Computed values

| Crystal | Space group | Functional | Remark | Energy of mixing ΔE<sub>mix</sub> (reference states: SnScSbS<sub>4</sub> and GeScSbS<sub>4</sub>, both in space group I-4m2) [meV atom⁻¹] |
|---|---|---|---|---|
| ordered Sn<sub>0.5</sub>Ge<sub>0.5</sub>ScSbS<sub>4</sub> | C222 | PET-MAD-S 1.6 (machine-learned potential) | doubtful: the cell and its end members may not have kept one structure | -0.855 |